Relaxed structures from a DFT study of these cases:
- P on Si's site with added H near the interface of SiO2 on the polar faces of 4H-SiC
- P on Si's site near the interface of SiO2 on the polar faces of 4H-SiC

They can include metastable forms and reference structures, such as a clean host or a free molecule. Learned potentials proposed many of the starting structures, and made any amorphous part.

A periodic cell (C91H9O63PSi119, charge +1, net moment 1 μB), relaxed in r2SCAN:
283
Lattice="11.0972 0 0 -0.4268 11.089 0 -0.8096 0.6209 25.9901" pbc="T T T"
C 4.073 4.636 0.492
C 4.942 1.639 0.638
C 3.182 7.629 0.613
C 7.971 1.043 0.728
C 0.983 5.304 0.715
C 6.169 6.865 0.689
C 8.287 9.029 0.693
C 2.328 10.566 0.744
C 10.861 0.115 0.755
C 1.896 2.386 0.75
C 10.023 3.053 0.778
C 7.045 3.892 0.768
C 9.195 6.069 0.807
C 0.194 8.293 0.791
C 5.314 9.82 0.774
Si 2.767 5.855 1.148
Si 3.636 2.902 1.219
Si 6.606 2.177 1.335
Si 5.749 5.132 1.276
Si 7.864 7.324 1.337
Si 4.889 8.088 1.316
Si 1.908 8.825 1.321
Si 7.044 10.323 1.256
Si 4.044 11.047 1.347
Si 1.469 0.665 1.365
Si 0.615 3.582 1.369
Si 8.749 4.319 1.377
Si -0.213 6.589 1.42
Si 9.993 9.502 1.363
Si 9.643 1.367 1.484
C 2.767 5.844 3.107
C 6.606 2.154 3.229
C 3.63 2.901 3.154
C 5.741 5.112 3.184
C 7.888 7.321 3.228
C 4.892 8.075 3.206
C 1.92 8.815 3.212
C 7.046 10.313 3.185
C 4.047 11.041 3.231
C 1.478 0.672 3.251
C 9.611 1.392 3.325
C 0.629 3.613 3.255
C 8.748 4.36 3.257
C -0.204 6.576 3.28
C 10.011 9.524 3.252
Si 6.182 0.431 3.849
Si 3.195 1.181 3.844
Si 5.319 3.387 3.829
Si 2.352 4.13 3.806
Si 7.447 5.596 3.835
Si 4.463 6.344 3.804
Si 1.524 7.08 3.818
Si 6.604 8.574 3.823
Si 3.621 9.313 3.846
Si 0.221 1.899 3.909
Si 8.309 2.636 3.88
Si 10.458 4.848 3.877
Si 9.596 7.807 3.873
Si 0.631 10.03 3.865
Si 8.737 10.754 3.888
C 6.183 0.418 5.748
C 5.32 3.379 5.737
C 2.352 4.13 5.728
C 7.447 5.596 5.739
C 4.472 6.346 5.715
C 1.539 7.087 5.707
C 6.605 8.564 5.737
C 3.626 9.312 5.746
C 3.192 1.174 5.754
C 0.209 1.903 5.791
C 8.306 2.642 5.775
C 10.456 4.862 5.771
C 9.603 7.806 5.771
C 0.632 10.032 5.767
C 8.734 10.76 5.777
Si 8.736 4.376 6.344
Si 5.73 5.107 6.349
Si -0.155 6.598 6.314
Si 7.879 7.321 6.33
Si 1.489 0.672 6.396
Si 9.588 1.402 6.382
Si 6.589 2.137 6.371
Si 3.618 2.892 6.379
Si 0.65 3.633 6.374
Si 2.786 5.848 6.365
Si 4.892 8.069 6.359
Si 1.93 8.81 6.371
Si 10.021 9.537 6.39
Si 7.027 10.279 6.39
Si 4.048 11.031 6.382
C 5.714 5.099 8.238
C 0.044 6.658 8.163
C 7.809 7.335 8.233
C 1.478 0.674 8.291
C 9.572 1.409 8.261
C 6.569 2.105 8.26
C 3.609 2.882 8.286
C 0.644 3.64 8.26
C 8.681 4.343 8.251
C 2.803 5.843 8.271
C 4.872 8.075 8.26
C 1.938 8.829 8.269
C 10.014 9.535 8.281
C 7.022 10.268 8.29
C 4.042 11.025 8.284
H 10.13 6.357 8.462
Si 7.872 0.913 8.925
Si 4.872 1.644 8.945
Si 1.907 2.4 8.929
Si 10.054 3.112 8.872
Si 6.931 3.821 8.855
Si 4.034 4.598 8.919
Si 1.124 5.339 8.905
Si 6.092 6.823 8.905
Si 3.187 7.576 8.917
Si 0.248 8.353 8.894
Si 8.309 9.054 8.922
Si 5.307 9.786 8.928
Si 2.344 10.539 8.917
Si -0.665 11.275 8.913
P 8.575 5.952 9.018
C 10.042 3.091 10.727
C 6.958 3.827 10.704
C 9.095 6.091 10.676
C 7.869 0.916 10.837
C 1.896 2.409 10.836
C 4.025 4.605 10.83
C 1.045 5.339 10.811
C 6.135 6.828 10.799
C 3.178 7.569 10.826
C 0.183 8.299 10.78
C 8.287 9.033 10.811
C 5.299 9.781 10.834
C 2.318 10.524 10.807
C -0.677 11.272 10.805
C 4.865 1.643 10.877
Si 8.697 4.292 11.149
Si 1.464 0.674 11.422
Si 5.75 5.085 11.415
Si -0.253 6.566 11.37
Si 7.826 7.315 11.44
Si 1.887 8.801 11.43
Si 10.006 9.542 11.41
Si 9.578 1.414 11.473
Si 6.585 2.143 11.477
Si 3.589 2.897 11.515
Si 0.599 3.621 11.472
Si 2.757 5.844 11.467
Si 4.877 8.065 11.486
Si 7.006 10.276 11.459
Si 4.009 10.994 11.495
C 8.72 4.337 12.86
C 1.465 0.676 13.276
C 5.799 5.077 13.29
C -0.313 6.532 13.273
C 7.88 7.267 13.312
C 1.862 8.795 13.302
C 10.004 9.557 13.275
C 7.008 10.275 13.345
C 9.573 1.45 13.448
C 6.606 2.171 13.406
C 0.552 3.627 13.42
C 2.767 5.857 13.37
C 4.902 8.054 13.424
C 4.006 10.976 13.413
C 3.569 2.918 13.475
Si 7.615 5.434 13.834
Si 8.341 2.87 13.917
Si 10.185 4.792 13.87
Si 4.537 6.297 13.947
Si 1.399 7.07 13.897
Si 9.582 7.817 13.86
Si 0.605 10.046 13.904
Si 6.153 0.421 13.989
Si 3.151 1.143 13.98
Si 0.217 1.872 14.012
Si 5.331 3.407 13.988
Si 6.641 8.53 13.995
Si 8.717 10.773 13.952
Si 2.234 4.193 14.062
Si 3.538 9.214 14.054
C 8.71 4.411 15.177
H 1.206 7.128 15.342
O 9.529 7.941 15.489
O 0.656 10.215 15.547
O 6.042 0.42 15.6
O 2.948 1.022 15.608
O 5.497 3.624 15.615
O 4.781 6.162 15.571
O 6.98 8.56 15.62
O 8.728 10.513 15.579
O 0.426 1.664 15.668
O 1.977 4.477 15.673
O 3.304 8.937 15.664
Si 1.523 0.545 16.245
Si 8.481 9.003 16.156
H 8.695 4.455 16.263
Si 5.171 4.913 16.548
H 10.4 1.772 17.118
Si 2.379 5.13 17.117
O 2.42 6.747 17.093
Si 3.065 8.24 17.131
Si 6.213 0.739 17.165
O 7.441 1.777 17.314
O 3.861 4.569 17.425
O 6.264 5.281 17.671
O 8.754 8.953 17.719
O 4.875 1.446 17.758
O 4.533 8.169 17.789
O 1.218 11.504 17.841
O 6.076 10.394 17.876
O 10.004 1.521 17.963
O 2.08 9.104 18.079
O 1.481 4.573 18.339
Si 8.594 2.151 18.39
O 8.715 3.773 18.513
Si 5.568 9.056 18.647
O 8.943 6.478 18.703
Si 8.383 7.981 18.957
Si 1.468 10.323 18.957
O 6.77 8.057 19.053
Si 4.547 2.208 19.159
O 2.985 2.595 19.282
Si 5.879 5.033 19.272
O 5.483 3.476 19.418
Si 8.7 5.072 19.488
O 0.047 10.014 19.646
Si 1.873 3.694 19.663
H 4.828 5.928 19.746
O 8.142 1.452 19.779
O 4.833 9.543 19.985
O 7.228 5.223 20.147
O 0.522 2.984 20.207
O 2.491 10.664 20.186
O 4.959 1.155 20.305
O 9.037 8.583 20.291
O 9.804 4.865 20.641
Si 4.047 10.756 20.683
Si 10.082 9.694 20.822
O 2.43 4.648 20.879
Si 8.66 1.168 21.279
Si -0.521 3.6 21.3
O 9.245 10.989 21.311
O 9.51 2.478 21.731
O 1.057 6.704 21.749
O -0.227 9.037 22.076
O 7.345 0.928 22.212
Si 1.649 5.251 22.173
O 4.517 10.655 22.232
O 0.406 4.224 22.5
Si 0.201 7.646 22.751
Si 5.621 11.516 23.067
O 9.972 6.805 23.198
O 2.535 5.514 23.505
O 5.225 1.565 23.833
O 1.151 7.923 24.042
O 8.836 4.467 24.096
O 4.126 3.705 24.214
O 9.779 2.04 24.314
O 5.092 5.994 24.302
O 3.95 8.188 24.259
O 6.694 8.245 24.271
O 2.401 10.125 24.325
O 8.717 10.381 24.327
O 6.165 10.651 24.309
O 0.008 11.239 24.324
O 2.624 1.596 24.36
Si 9.599 5.882 24.462
Si 3.69 5.18 24.592
Si 4.082 2.21 24.74
Si 5.334 7.517 24.806
Si 2.454 8.568 24.75
Si 7.327 9.672 24.826
Si 1.509 11.326 24.889
Si 9.642 11.631 24.876
Si 8.807 3.127 25.036
O 7.456 2.143 25.321
O -0.084 5.663 25.278
O 8.563 6.771 25.351
H 1.003 3.019 25.645
H 6.268 4.499 25.663
H -0.639 8.866 25.686
H 4.473 10.453 25.671

A periodic cell (C91H9O63PSi119, charge +2), relaxed in r2SCAN:
283
Lattice="11.0972 0 0 -0.4268 11.089 0 -0.8096 0.6209 25.9901" pbc="T T T"
C 4.055 4.623 0.492
C 4.927 1.623 0.639
C 3.168 7.614 0.618
C 7.959 1.028 0.725
C 1.883 2.368 0.747
C 0.968 5.289 0.712
C 6.154 6.851 0.688
C 8.274 9.014 0.692
C 2.315 10.547 0.749
C 10.849 0.099 0.751
C 10.012 3.035 0.77
C 7.028 3.875 0.762
C 9.181 6.053 0.8
C 0.181 8.277 0.794
C 5.3 9.804 0.775
Si 2.751 5.842 1.147
Si 3.622 2.887 1.213
Si 7.031 10.308 1.247
Si 6.591 2.161 1.328
Si 5.73 5.116 1.264
Si 7.85 7.308 1.327
Si 4.874 8.073 1.312
Si 1.895 8.806 1.325
Si 4.03 11.032 1.345
Si 1.456 0.648 1.36
Si 0.603 3.566 1.359
Si 8.737 4.299 1.358
Si -0.227 6.573 1.413
Si 9.98 9.488 1.355
Si 9.632 1.351 1.475
C 2.745 5.832 3.119
C 6.592 2.137 3.228
C 3.614 2.885 3.153
C 8.736 4.337 3.24
C 5.718 5.095 3.174
C 7.872 7.302 3.225
C 4.875 8.06 3.21
C 1.902 8.793 3.227
C 9.998 9.511 3.249
C 7.031 10.298 3.185
C 4.032 11.024 3.235
C 1.466 0.656 3.252
C 9.6 1.376 3.321
C 0.617 3.596 3.25
C -0.224 6.559 3.278
Si 6.167 0.415 3.844
Si 3.182 1.167 3.84
Si 5.303 3.372 3.819
Si 2.338 4.114 3.802
Si 7.429 5.562 3.8
Si 4.443 6.329 3.801
Si 1.493 7.061 3.834
Si 6.587 8.559 3.811
Si 3.603 9.296 3.85
Si 0.209 1.884 3.901
Si 8.296 2.618 3.867
Si 10.444 4.829 3.861
Si 9.582 7.794 3.855
Si 0.617 10.016 3.862
Si 8.723 10.741 3.876
C 5.306 3.366 5.734
C 2.341 4.118 5.727
C 7.426 5.542 5.695
C 4.449 6.334 5.721
C 6.594 8.543 5.743
C 6.171 0.402 5.754
C 3.183 1.163 5.754
C 0.2 1.89 5.788
C 8.297 2.62 5.768
C 10.44 4.838 5.756
C 1.482 7.064 5.752
C 9.575 7.796 5.762
C 3.603 9.294 5.758
C 0.616 10.021 5.773
C 8.722 10.751 5.773
Si 7.85 7.249 6.233
Si 8.731 4.346 6.33
Si 5.714 5.093 6.336
Si -0.227 6.564 6.337
Si 1.483 0.665 6.391
Si 9.583 1.393 6.373
Si 6.581 2.13 6.362
Si 3.608 2.883 6.375
Si 0.644 3.619 6.366
Si 2.757 5.835 6.37
Si 4.877 8.057 6.357
Si 1.902 8.791 6.38
Si 10.004 9.536 6.373
Si 7.022 10.269 6.376
Si 4.034 11.018 6.382
H 8.536 8.034 8.049
C 5.728 5.124 8.234
C 7.9 7.133 8.163
C 1.492 0.681 8.289
C 9.577 1.408 8.259
C 6.582 2.147 8.255
C 3.619 2.893 8.283
C 0.65 3.632 8.256
C 8.752 4.384 8.254
C 2.75 5.851 8.277
C -0.273 6.567 8.257
C 4.899 8.076 8.263
C 1.894 8.791 8.281
C 10.016 9.568 8.29
C 7.004 10.307 8.291
C 4.036 11.024 8.289
P 9.194 6.038 8.828
Si -0.207 0.228 8.923
Si 7.87 0.972 8.932
Si 4.878 1.66 8.949
Si 1.923 2.41 8.933
Si 10.068 3.101 8.867
Si 6.973 3.871 8.851
Si 4.027 4.613 8.923
Si 1.063 5.333 8.926
Si 6.131 6.831 8.901
Si 3.186 7.57 8.926
Si 0.193 8.318 8.929
Si 5.297 9.796 8.943
Si 2.332 10.527 8.926
Si 8.352 9.374 9.066
C 9.162 6.111 10.609
C 10.057 3.1 10.721
C 6.981 3.857 10.694
C 7.879 0.941 10.84
C 1.912 2.423 10.838
C 4.042 4.622 10.829
C 1.056 5.35 10.825
C 6.171 6.845 10.78
C 3.195 7.578 10.829
C 0.191 8.305 10.805
C 8.303 9.08 10.848
C 5.311 9.797 10.841
C 2.327 10.534 10.812
C -0.661 11.291 10.812
C 4.88 1.661 10.876
Si 8.726 4.334 11.116
Si 1.483 0.692 11.434
Si 5.769 5.103 11.41
Si -0.237 6.569 11.409
Si 7.872 7.311 11.389
Si 1.906 8.813 11.443
Si 10.046 9.569 11.448
Si 9.591 1.437 11.486
Si 6.597 2.176 11.477
Si 3.604 2.914 11.522
Si 0.611 3.629 11.482
Si 2.772 5.855 11.476
Si 4.898 8.076 11.487
Si 6.996 10.317 11.494
Si 4.017 11.013 11.503
C 8.745 4.369 12.832
C 1.481 0.693 13.283
C 5.818 5.098 13.28
C -0.29 6.547 13.294
C 7.911 7.287 13.27
C 1.88 8.81 13.309
C 10.024 9.579 13.295
C 6.621 2.195 13.399
C 0.567 3.64 13.422
C 2.784 5.872 13.373
C 4.923 8.067 13.416
C 7.02 10.3 13.358
C 4.02 10.995 13.416
C 9.586 1.47 13.452
C 3.585 2.937 13.477
Si 7.636 5.456 13.814
Si 8.355 2.901 13.9
Si 10.2 4.808 13.87
Si 4.556 6.313 13.949
Si 1.422 7.086 13.913
Si 9.601 7.831 13.865
Si 0.629 10.065 13.92
Si 6.163 0.448 13.999
Si 3.167 1.163 13.991
Si 0.233 1.889 14.023
Si 5.348 3.431 13.99
Si 6.663 8.54 13.98
Si 8.731 10.796 13.968
Si 2.248 4.21 14.07
Si 3.558 9.229 14.061
C 8.719 4.432 15.158
H 1.231 7.149 15.357
O 9.537 7.95 15.489
O 6.044 0.449 15.603
O 2.962 1.044 15.615
O 5.52 3.647 15.611
O 4.802 6.178 15.568
O 6.998 8.556 15.6
O 0.677 10.233 15.557
O 8.734 10.523 15.589
O 0.44 1.68 15.673
O 1.98 4.496 15.673
O 3.325 8.945 15.664
H 8.696 4.469 16.244
Si 8.488 9.009 16.163
Si 1.538 0.565 16.261
Si 5.186 4.93 16.553
Si 2.388 5.143 17.123
O 2.432 6.76 17.092
Si 3.077 8.253 17.138
Si 6.226 0.748 17.175
H 10.422 1.802 17.156
O 7.454 1.785 17.313
O 3.87 4.578 17.414
O 6.274 5.298 17.676
O 8.758 8.955 17.722
O 4.888 1.444 17.775
O 4.544 8.179 17.793
O 1.653 0.432 17.853
O 6.095 10.393 17.86
O 10.009 1.521 17.982
O 2.088 9.122 18.073
O 1.489 4.583 18.339
Si 8.598 2.157 18.401
O 8.72 3.78 18.511
Si 5.581 9.066 18.649
O 8.951 6.482 18.701
Si 8.39 7.982 18.962
Si 1.473 10.333 18.965
O 6.777 8.062 19.057
Si 4.555 2.218 19.17
O 2.993 2.608 19.278
Si 5.888 5.044 19.279
O 5.494 3.487 19.413
Si 8.708 5.077 19.489
Si 1.878 3.7 19.664
O 0.053 10.019 19.651
O 8.133 1.457 19.784
H 4.833 5.936 19.75
O 4.847 9.569 19.979
O 0.528 2.987 20.205
O 7.237 5.231 20.151
O 2.497 10.67 20.192
O 4.957 1.174 20.327
O 9.045 8.586 20.294
O 9.813 4.87 20.64
Si 4.052 10.768 20.689
Si 10.085 9.7 20.825
O 2.432 4.655 20.881
Si 8.658 1.171 21.282
Si -0.517 3.6 21.297
O 9.245 10.994 21.313
O 9.511 2.482 21.729
O 1.05 6.708 21.748
O -0.231 9.04 22.084
O 7.348 0.928 22.224
Si 1.644 5.255 22.17
O 4.519 10.652 22.237
O 0.405 4.224 22.501
Si 0.19 7.644 22.749
Si 5.621 11.513 23.07
O 9.962 6.797 23.193
O 2.526 5.521 23.505
O 5.221 1.559 23.841
O 8.824 4.456 24.095
O 1.13 7.913 24.051
O 4.098 3.692 24.216
O 9.768 2.022 24.307
O 5.084 5.974 24.31
O 3.934 8.167 24.261
O 6.68 8.231 24.271
O 2.397 10.109 24.331
O 8.71 10.36 24.327
O 6.157 10.644 24.316
O -0.001 11.219 24.327
O 2.612 1.578 24.364
Si 9.591 5.872 24.453
Si 3.674 5.17 24.588
Si 4.067 2.196 24.737
Si 2.438 8.55 24.75
Si 5.321 7.502 24.802
Si 7.316 9.657 24.82
Si 1.498 11.307 24.889
Si 9.631 11.613 24.868
Si 8.797 3.111 25.026
O 7.446 2.127 25.32
O -0.096 5.645 25.277
O 8.559 6.765 25.346
H 0.992 2.999 25.641
H 6.247 4.48 25.657
H -0.645 8.852 25.688
H 4.457 10.437 25.671

A periodic cell (C91H9O63PSi119, charge +2), relaxed in r2SCAN:
283
Lattice="11.0972 0 0 -0.4268 11.089 0 -0.8096 0.6209 25.9901" pbc="T T T"
C 4.056 4.635 0.496
C 4.928 1.634 0.64
C 3.168 7.624 0.619
C 7.959 1.041 0.727
C 1.883 2.383 0.746
C 0.967 5.304 0.73
C 6.156 6.863 0.696
C 8.274 9.026 0.697
C 2.316 10.559 0.749
C 10.848 0.112 0.757
C 10.01 3.051 0.777
C 7.029 3.888 0.768
C 9.181 6.067 0.813
C 0.181 8.288 0.804
C 5.301 9.815 0.776
Si 3.624 2.899 1.214
Si 2.752 5.854 1.153
Si 7.03 10.321 1.249
Si 6.591 2.173 1.331
Si 5.731 5.128 1.272
Si 7.849 7.322 1.335
Si 4.874 8.084 1.315
Si 1.898 8.818 1.325
Si 4.031 11.043 1.345
Si 1.459 0.662 1.357
Si 0.603 3.577 1.364
Si 8.735 4.313 1.37
Si -0.231 6.589 1.432
Si 9.979 9.501 1.356
Si 9.631 1.366 1.477
C 2.744 5.843 3.122
C 1.469 0.672 3.247
C 6.593 2.149 3.23
C 3.616 2.898 3.153
C 5.722 5.109 3.184
C 7.872 7.32 3.243
C 4.875 8.07 3.211
C 1.905 8.803 3.227
C 7.031 10.31 3.186
C 4.034 11.034 3.235
C 9.6 1.392 3.322
C 0.617 3.61 3.253
C 8.732 4.355 3.254
C -0.235 6.582 3.312
C 9.999 9.528 3.263
Si 6.167 0.428 3.848
Si 3.187 1.18 3.841
Si 5.304 3.382 3.826
Si 2.34 4.123 3.807
Si 7.427 5.58 3.825
Si 4.444 6.338 3.809
Si 1.5 7.073 3.842
Si 9.567 7.825 3.844
Si 6.581 8.574 3.819
Si 0.211 1.896 3.903
Si 8.294 2.632 3.875
Si 10.441 4.834 3.872
Si 3.608 9.307 3.852
Si 0.631 10.034 3.852
Si 8.718 10.763 3.874
C 6.176 0.409 5.75
C 5.309 3.369 5.736
C 2.344 4.12 5.729
C 7.424 5.56 5.727
C 4.453 6.337 5.724
C 6.588 8.557 5.737
C 3.193 1.171 5.752
C 0.204 1.891 5.787
C 8.295 2.635 5.771
C 10.444 4.825 5.759
C 1.498 7.067 5.753
C 9.589 7.769 5.807
C 3.609 9.299 5.756
C 0.653 10.04 5.756
C 8.72 10.767 5.765
Si 7.771 7.26 6.329
Si 1.502 0.686 6.401
Si 9.581 1.415 6.383
Si 6.583 2.132 6.374
Si 3.614 2.887 6.383
Si 0.651 3.612 6.375
Si 8.728 4.356 6.354
Si 5.707 5.089 6.354
Si 2.769 5.831 6.38
Si -0.174 6.512 6.353
Si 4.872 8.059 6.37
Si 1.919 8.792 6.39
Si 10.068 9.681 6.382
Si 7.014 10.275 6.397
Si 4.041 11.023 6.388
H 9.445 8.068 6.867
C 5.718 5.108 8.241
C 7.902 7.285 8.239
C 1.484 0.671 8.29
C 9.574 1.407 8.255
C 6.591 2.13 8.258
C 3.615 2.883 8.284
C 0.647 3.626 8.257
C 8.742 4.415 8.257
C 2.746 5.843 8.28
C -0.271 6.564 8.256
C 4.898 8.058 8.265
C 1.906 8.787 8.277
C 10.016 9.549 8.263
C 7.018 10.27 8.284
C 4.039 11.017 8.285
P 9.159 6.101 8.831
Si 7.876 0.92 8.927
Si 4.883 1.651 8.95
Si 1.918 2.399 8.937
Si 10.058 3.107 8.869
Si 6.972 3.86 8.854
Si 4.022 4.602 8.931
Si 1.058 5.325 8.933
Si 6.145 6.812 8.91
Si 3.192 7.56 8.93
Si 0.203 8.318 8.915
Si 8.301 9.064 8.919
Si 5.308 9.782 8.933
Si 2.335 10.524 8.926
Si -0.656 11.29 8.923
C 9.158 6.107 10.613
C 10.054 3.091 10.718
C 6.979 3.845 10.693
C 7.879 0.921 10.83
C 1.908 2.41 10.836
C 4.037 4.608 10.831
C 1.052 5.34 10.826
C 6.164 6.826 10.789
C 3.192 7.566 10.827
C 0.19 8.296 10.789
C 8.301 9.043 10.795
C 5.31 9.782 10.83
C 2.327 10.523 10.807
C -0.667 11.275 10.802
C 4.879 1.649 10.873
Si 8.724 4.329 11.11
Si 1.476 0.676 11.427
Si 5.766 5.089 11.412
Si -0.242 6.564 11.404
Si 7.868 7.307 11.396
Si 1.901 8.802 11.436
Si 10.016 9.548 11.415
Si 9.586 1.421 11.474
Si 6.601 2.157 11.47
Si 3.601 2.899 11.522
Si 0.607 3.618 11.481
Si 2.769 5.844 11.477
Si 4.897 8.063 11.484
Si 7.016 10.282 11.456
Si 4.021 10.998 11.496
C 8.742 4.359 12.827
C 1.477 0.679 13.275
C 5.815 5.082 13.281
C -0.293 6.537 13.289
C 7.906 7.271 13.276
C 1.876 8.797 13.302
C 10.017 9.563 13.273
C 7.022 10.281 13.335
C 9.585 1.456 13.439
C 6.621 2.18 13.392
C 0.564 3.628 13.42
C 2.781 5.86 13.373
C 4.919 8.055 13.414
C 4.019 10.98 13.409
C 3.583 2.921 13.474
Si 7.633 5.442 13.813
Si 8.355 2.886 13.89
Si 10.197 4.797 13.865
Si 4.554 6.3 13.947
Si 1.418 7.075 13.909
Si 9.596 7.821 13.858
Si 0.619 10.05 13.906
Si 8.727 10.78 13.95
Si 6.168 0.429 13.984
Si 3.164 1.146 13.982
Si 0.228 1.874 14.014
Si 5.348 3.413 13.986
Si 6.662 8.529 13.975
Si 2.246 4.196 14.067
Si 3.555 9.216 14.054
C 8.719 4.415 15.153
H 1.229 7.139 15.353
O 9.539 7.945 15.483
O 0.667 10.218 15.545
O 6.053 0.433 15.592
O 2.958 1.024 15.607
O 5.517 3.629 15.608
O 4.798 6.163 15.566
O 6.995 8.554 15.598
O 8.734 10.516 15.574
O 0.435 1.665 15.665
O 1.982 4.481 15.672
O 3.32 8.933 15.659
Si 1.532 0.547 16.248
H 8.697 4.449 16.239
Si 8.489 9.005 16.153
Si 5.185 4.915 16.547
H 10.415 1.78 17.139
Si 2.389 5.13 17.119
O 2.433 6.746 17.092
Si 3.075 8.241 17.132
Si 6.224 0.741 17.163
O 7.452 1.778 17.31
O 3.872 4.564 17.415
O 6.275 5.284 17.669
O 8.759 8.954 17.713
O 4.886 1.444 17.761
O 4.541 8.172 17.79
O 1.225 11.508 17.842
O 6.087 10.391 17.861
O 10.01 1.518 17.976
O 2.085 9.108 18.07
O 1.492 4.572 18.34
Si 8.599 2.153 18.392
O 8.722 3.776 18.506
Si 5.579 9.058 18.644
O 8.954 6.479 18.697
Si 8.392 7.98 18.952
O 6.779 8.056 19.048
Si 1.475 10.324 18.956
Si 4.558 2.21 19.16
O 2.995 2.598 19.285
Si 5.889 5.036 19.271
O 5.495 3.478 19.414
Si 8.708 5.074 19.482
O 0.055 10.018 19.649
Si 1.881 3.693 19.665
H 4.834 5.929 19.741
O 8.137 1.459 19.781
O 4.851 9.552 19.983
O 7.238 5.227 20.145
O 0.53 2.982 20.21
O 2.501 10.662 20.182
O 4.967 1.16 20.311
O 9.045 8.585 20.286
O 9.811 4.865 20.637
Si 4.055 10.758 20.679
Si 10.084 9.699 20.818
O 2.43 4.652 20.884
Si 8.659 1.171 21.277
Si -0.518 3.598 21.297
O 9.244 10.991 21.311
O 9.512 2.479 21.735
O 1.049 6.708 21.752
O -0.232 9.043 22.081
O 7.349 0.93 22.222
Si 1.642 5.253 22.17
O 4.517 10.653 22.233
O 0.401 4.226 22.503
Si 0.191 7.65 22.748
Si 5.619 11.517 23.063
O 9.962 6.809 23.204
O 2.523 5.521 23.509
O 5.218 1.562 23.837
O 8.822 4.474 24.105
O 1.134 7.922 24.05
O 4.111 3.703 24.223
O 9.769 2.039 24.318
O 5.084 5.987 24.315
O 3.938 8.182 24.268
O 6.684 8.241 24.278
O 2.396 10.12 24.332
O 8.71 10.373 24.334
O 6.156 10.653 24.316
O -0.002 11.233 24.33
O 2.612 1.592 24.366
Si 9.588 5.889 24.464
Si 3.675 5.18 24.589
Si 4.071 2.205 24.736
Si 2.439 8.562 24.749
Si 5.323 7.513 24.806
Si 7.315 9.67 24.822
Si 1.499 11.32 24.887
Si 9.631 11.628 24.871
Si 8.794 3.127 25.031
O 7.444 2.142 25.323
O -0.101 5.67 25.294
O 8.557 6.781 25.361
H 0.992 3.016 25.64
H 6.25 4.495 25.663
H -0.65 8.853 25.699
H 4.459 10.446 25.672
